Calculated properties

With DFT-PBEsol, we obtain for a nanosheet of HfSe2 (hafnium diselenide) (-0.5% biaxial strain in its plane) an energy relative to the unstrained cell of 0.658 meV/atom and a mean in-plane stress, positive in tension of -0.561 N/m.
With MACE-MPA-0 (machine-learned potential), we obtain for Zr3Ge3N8 in Imm2, No. 44 (+2% uniaxial strain along [001], other dimensions held) an energy relative to the unstrained cell of 2.641 meV/atom and a uniaxial stress, positive in tension of 3.279 GPa.
With SevenNet-l3i5 (machine-learned potential), we obtain for ZnCs2S2 in Ibam, No. 72 (+1.5% biaxial strain in the (001) plane) an energy relative to the unstrained cell of 1.361 meV/atom and a mean in-plane stress, positive in tension of 0.422 GPa.
With r2SCAN+D3(BJ), we obtain for ZnSe in P4/nmm (+3% biaxial strain in the (001) plane) an energy relative to the unstrained cell of 8.405 meV/atom and a mean in-plane stress, positive in tension of 1.955 GPa.
Calculations on Al2LuYO6 in P-3m1, No. 164 (+2% biaxial strain in the (0001) plane, other dimensions held) with MACE-MPA-0 (machine-learned potential) yield an energy relative to the unstrained cell of 10.03 meV/atom and a mean in-plane stress, positive in tension of 6.548 GPa.
Calculations on zinc-blende aluminum phosphide in F-43m, No. 216 (-1% biaxial strain in the (001) plane) with DFT-r2SCAN yield an energy relative to the unstrained cell of 1.838 meV/atom and a mean in-plane stress, positive in tension of -1.437 GPa.
With rVV10, we obtain for Sn4Ge4Te9S3 in P1, No. 1 (-4.5% uniaxial strain along [100], other dimensions held) an energy relative to the unstrained cell of 10.86 meV/atom and a uniaxial stress, positive in tension of -2.565 GPa.
Calculations on Pb2SnSeTe2 in P-3m1, No. 164 (+2.4% uniaxial strain along [11-20]) with DFT-r2SCAN yield an energy relative to the unstrained cell of 3.037 meV/atom and a uniaxial stress, positive in tension of 1.273 GPa.
With Stillinger-Weber (force field), we obtain for a sheet of WS2 (-2% biaxial strain in its plane) an energy relative to the unstrained cell of 11.54 meV/atom and a mean in-plane stress, positive in tension of -3.420 N/m.
With DFT-r2SCAN, we obtain for delta-SnAu (+3% biaxial strain in the (10-10) plane, other dimensions held) (remark: doubtful) an energy relative to the unstrained cell of 21.92 meV/atom.
Calculations on Pd3CoGeSi3 in Pm, No. 6 (-1% biaxial strain in the (001) plane) with PET-MAD-S 1.6 (machine-learned potential) yield an energy relative to the unstrained cell of 2.080 meV/atom and a mean in-plane stress, positive in tension of -2.355 GPa.
With SevenNet-l3i5 (machine-learned potential), we obtain for InGaZnO4 in R3m (+2.4% biaxial strain in the (0001) plane) an energy relative to the unstrained cell of 9.632 meV/atom and a mean in-plane stress, positive in tension of 5.018 GPa.
With CHGNet 0.3.0 (machine-learned potential), we obtain for ZnSiN2 (zinc silicon nitride) in R3m, No. 160 (-3% biaxial strain in the (0001) plane, other dimensions held) an energy relative to the unstrained cell of 25.68 meV/atom and a mean in-plane stress, positive in tension of -14.10 GPa.
Calculations on rock-salt magnesium sulfide in Fm-3m, No. 225 (-0.5% uniaxial strain along [001]) with DFT-PBEsol yield an energy relative to the unstrained cell of 0.191 meV/atom and a uniaxial stress, positive in tension of -0.702 GPa.
Calculations on CuNi2Co2 in R3m, No. 160 (+1.5% biaxial strain in the (0001) plane) with EAM (force field) yield an energy relative to the unstrained cell of 5.056 meV/atom and a mean in-plane stress, positive in tension of 4.612 GPa.
Calculations on Sr3Ge2As4 in P2_1/c, No. 14 (-2% biaxial strain in the (001) plane) with PET-MAD-S 1.6 (machine-learned potential) yield an energy relative to the unstrained cell of 5.629 meV/atom and a mean in-plane stress, positive in tension of -1.657 GPa.
With DFT-r2SCAN, we obtain for Sr3HfTiO7 in I4mm (+2.4% biaxial strain in the (001) plane, other dimensions held) an energy relative to the unstrained cell of 16.48 meV/atom and a mean in-plane stress, positive in tension of 7.746 GPa.
Calculations on Ni7PtGe7Si in Cm, No. 8 (+1.6% biaxial strain in the (001) plane) with DFT-r2SCAN (remark: doubtful) yield an energy relative to the unstrained cell of 4.005 meV/atom.
With DFT-PBE, we obtain for Fe2S3 (iron(III) sulfide) in R-3c, No. 167 (-0.8% biaxial strain in the (0001) plane) an energy relative to the unstrained cell of 1.778 meV/atom and a mean in-plane stress, positive in tension of -2.314 GPa.
With SevenNet-l3i5 (machine-learned potential), we obtain for AlFe2B2 in Cmmm, No. 65 (+1% biaxial strain in the (100) plane) an energy relative to the unstrained cell of 0.916 meV/atom and a mean in-plane stress, positive in tension of 1.638 GPa.
Calculations on NiPdCo5 in Cm, No. 8 (-2% biaxial strain in the (001) plane) with MACE-MPA-0 (machine-learned potential) yield an energy relative to the unstrained cell of 9.326 meV/atom and a mean in-plane stress, positive in tension of -6.576 GPa.
Calculations on a sheet of In2SeS (+1.2% biaxial strain in its plane) with DFT-PBE yield an energy relative to the unstrained cell of 2.115 meV/atom and a mean in-plane stress, positive in tension of 0.775 N/m.
With SevenNet-l3i5 (machine-learned potential), we obtain for Al3As2Sb in Imm2 (+2% biaxial strain in the (001) plane) an energy relative to the unstrained cell of 5.076 meV/atom and a mean in-plane stress, positive in tension of 1.541 GPa.
Calculations on rhombohedral molybdenum disulfide (+1.5% biaxial strain in the (0001) plane) with PBE+D3(BJ) yield an energy relative to the unstrained cell of 6.303 meV/atom and a mean in-plane stress, positive in tension of 4.039 GPa.